HSE06 run on orthorhombic AgF5Mg2 (space group Cmcm) finished: electronic permittivity = 2.16, refractive index = 1.47, birefringence = 0.014, reflectance below the gap = 0.036, electronic polarisability = 6.57 Å³ per formula unit
HSE06 run on orthorhombic BaF22Nb2Xe5 (space group Fmmm) finished: electronic permittivity = 2.27, refractive index = 1.51, birefringence = 0.117, reflectance below the gap = 0.041, electronic polarisability = 41.4 Å³ per formula unit
r2SCAN run on rhombohedral Nb2O15Sr4Ti3 (space group R-3m) (remark: has imaginary modes) finished: electronic permittivity = 5.62, refractive index = 2.37, birefringence = 0.006, reflectance below the gap = 0.165, electronic polarisability = 43.9 Å³ per formula unit, highest polar longitudinal frequency = 933 cm-1
r2SCAN run on tetragonal H4K2Mg (space group I4/mmm) finished: electronic permittivity = 2.96, ionic permittivity = 4.24, refractive index = 1.72, birefringence = 0.024, reflectance below the gap = 0.070, electronic polarisability = 10.3 Å³ per formula unit